Calculated properties

formula & space group & case & functional & remark & total-energy difference E − E_P213 [meV per atom] \\
\hline
orthorhombic PtTi & Pnma & - & HSE & doubtful: it includes the strain energy of another functional's geometry & -151.9 \\
CoAl & R-3m & - & PET-OMat-S (machine-learned potential) & - & 158.2 \\
hexagonal RuGe & P6₃/mmc & NiAs-type starting geometry & vdW-DF3-opt2 & doubtful: it includes the strain energy of another functional's geometry & 138.5 \\
hexagonal TaGe & P6₃/mmc & - & AM05 & doubtful: it includes the strain energy of another functional's geometry & 174.8 \\